SrIrRhO6 (P-31m) by DFT (LDA) → net spin moment 0.06 Bohr magnetons per atom
MgBeSi2As4 (I-4), -3% biaxial strain in the (001) plane, other dimensions held by DFT-PBEsol → computed smallest direct gap 0.959 eV
HgBe4S5 (I-4, tetragonal) by DFT (r2SCAN) → E_onset (α = 10 μm⁻¹) 3.813 eV, 589 nm reflectivity 19.04 %, optical constant n at 589 nm 2.548, imaginary refractive index (589 nm) 0.000, optical constant n at 193 nm 3.634, imaginary refractive index (193 nm) 1.354
Y2ScHf3Ir6 (Immm, orthorhombic) by DFT (r2SCAN) → enthalpy of formation -0.93 eV atom⁻¹
ZrMnPt2 (P4/mmm, tetragonal) by PBEsol+SOC → density of states within about 0.2 eV of the Fermi energy 0.584 states/eV per atom, largest single-site spin moment (m_max) 2.934 μB, magnitude of the largest atomic orbital magnetic moment 0.035 μB
Y2CoCrO6 (R-3, rhombohedral) by DFT-PBEsol → elastic stiffness coefficient c44 93.16 GPa, largest single-site spin moment (m_max) 2.137 μB, ν_H 0.326, longitudinal wave velocity of the polycrystalline aggregate 7.159 km s⁻¹, v_t (polycrystal) 3.640 km s⁻¹, elastic-constant Debye temperature T_D 558.5 K
BaTi2ZrO6 (P4/mmm, tetragonal) by DFT (LDA) (remark: doubtful: it includes the strain energy of another functional's geometry) → enthalpy of formation -3.30 eV atom⁻¹
CuSbSn (R-3m, rhombohedral) by MVS → 589 nm reflectivity 83.45 %, optical constant n at 589 nm 1.303, imaginary refractive index (589 nm) 5.118, optical constant n at 193 nm 0.702, imaginary refractive index (193 nm) 2.238
Ti3MoCo4 (R-3m) by DFT-PBEsol → net spin moment 0.59 Bohr magnetons per atom
Sr9Cd4Bi9 (Pbam), -1% biaxial strain in the (010) plane by hybrid DFT (HSE06) → volume 34.7 Å³/atom
UCoSb2 (P4/nmm) by PBEsol+SOC (remark: not the ground state) → density of states within about 0.2 eV of the Fermi energy 1.612 states/eV per atom, largest single-site spin moment (m_max) 0.862 μB, magnitude of the largest atomic orbital magnetic moment 1.443 μB
LiScTaCoCu2Al3 (Pm, monoclinic), +0.8% (001) biaxial strain by hybrid DFT (HSE06) → density of states within about 0.2 eV of the Fermi energy 0.459 states/eV per atom, E_strain 0.897 meV/atom, average in-plane stress (tensile positive) 1.152 GPa